DFT results

Sc2PtSn (P4/mmm), (110) surface, 4.6 Å film
functional: DFT (PBEsol)
surface energy σ: 1.09 J/m2

orthorhombic AuAg4In(1 0 0) surface (Cmmm), 6.1 Å film
functional: DFT (r2SCAN)
nearest-neighbor distance averaged over all atoms: 2.869 Å
slab thickness between the outermost nuclei: 4.214 Å
shortest interatomic distance: 2.823 Å

tetragonal Y2CoNi4Ge3 (P-4m2), arsenic incorporated on the germanium sublattice (5-fold site), 1 in 9
functional: DFT (r2SCAN)
unit cell dimension a: 3.994 Å
length of lattice vector c: 9.690 Å
average nearest-neighbor distance at the 5-coordinate dopant site: 2.362 Å
ΔV_atom/V_atom: -0.144 %

cubic ZrRhAs(1 1 0) surface (F-43m), 8.5 Å film
functional: WC
computed band-gap energy: 0.22 eV

ThPb3, film, in (111) orientation,, about 11 Å thick
functional: optB86b-vdW
average DOS within approximately ±0.2 eV of the Fermi level: 0.815 states/eV per atom

triclinic Ti2Pd5 (P-1), manganese incorporated on the titanium sublattice, 1 in 8
functional: DFT (r2SCAN)
unit cell dimension a: 4.701 Å
b lattice parameter: 6.715 Å
length of lattice vector c: 7.197 Å
average nearest-neighbor distance at the 12-coordinate dopant site: 2.782 Å
ΔV_atom/V_atom: -0.212 %

beta-B3Si, carbon incorporated on the boron sublattice (site 4 of 4), 1 in 24
functional: DFT (PBEsol)
substitution energy E_sub: 1.79 eV

monoclinic Ta5In (C2/m)
functional: DFT (r2SCAN)
unit cell dimension a: 4.699 Å
b lattice parameter: 13.76 Å
length of lattice vector c: 3.426 Å

LaTe2S, nanosheet
functional: DFT (PBEsol)
remark: doubtful
vacuum work function: 4.78 eV

RhSn2 (Fm-3m)
functional: DFT (PBEsol)
average DOS within approximately ±0.2 eV of the Fermi level: 0.396 states/eV per atom
⟨vF⟩: 8.149 10⁵ m/s
shear modulus (VRH average): 34.04 GPa
VRH Young's modulus: 92.94 GPa
c11: 164.8 GPa
c12: 89.95 GPa

orthorhombic PbZrO3 (Pbam)
functional: DFT-LDA
remark: doubtful: it includes the strain energy of another functional's geometry
formation energy from the elements: -2.84 eV per atom

rhombohedral Sc4PdZnGa2(11-20) surface (R-3m), 9.3 Å film
functional: hybrid DFT (HSE06)
average DOS within approximately ±0.2 eV of the Fermi level: 0.557 states/eV per atom

Mn2Hg5 (P4/mbm), (100) surface, 14.6 Å film
functional: DFT (r2SCAN)
average DOS within approximately ±0.2 eV of the Fermi level: 0.435 states/eV per atom
spin polarization near EF: -28.39 %
highest spin moment of any atom: 4.301 Bohr magnetons

Ta2Cr (I4/mmm), (001) surface, 9.7 Å film
functional: DFT (r2SCAN)
average DOS within approximately ±0.2 eV of the Fermi level: 0.640 states/eV per atom

trigonal Be3CdZn2Te6 (P3m1), arsenic incorporated on the tellurium sublattice (site 2 of 6), 1 in 24
functional: DFT (PBEsol)
computed widest band gap in the vicinity of the Fermi level: 1.292 eV
computed E_LUMO − E_HOMO: 0.000 eV

In4Sn5 (C2/m)
functional: DFT (PBEsol)
remark: without LO-TO splitting
maximum zone-center phonon frequency (no LO-TO splitting): 112 cm-1